DFT results

crystal & system & theory & remark & result \\
\hline
an O vacancy with added H near the interface of amorphous ZrO2 on amorphous Al2O3 & 1.9 Å into the amorphous Al2O3 from interface 1 & r2SCAN meta-GGA & one site in one model; the passivant doesn't stay bonded at the defect; includes a wider rearrangement of the stack; the same calculation in HSE06 missed its lab check & ε(+3/+1) − E_VBM, a-ZrO2 2.57 eV \\
an O vacancy with added 2 H near the interface of amorphous ZrO2 on amorphous SiO2 & 0.3 Å into the amorphous ZrO2 from interface 1 & TASK & one site in one model; a metastable level in HSE06; the glass itself may hold the carrier; the passivant doesn't stay bonded at the defect; the defect moves or rebonds away from this site; a nearby site is lower; a lower state of another sort isn't counted; an unsure charge correction; the same calculation in HSE06 missed its lab check & ε(+4/+3) − E_VBM, a-ZrO2 3.70 eV \\